DFT results

Task: estimate the DFT (PBE) result for NbTaN₂ in Amm2.
Answer: formation energy -1.11 eV/atom

Task: estimate the r2SCAN meta-GGA result for LaZrNO2 in Pmma.
Answer: a 5.995 angstrom, cell parameter along the b axis 3.989 angstrom, lattice parameter c 6.041 angstrom, crystal density 6.349 g/cc and nearest-neighbor distance averaged over all atoms 2.157 angstrom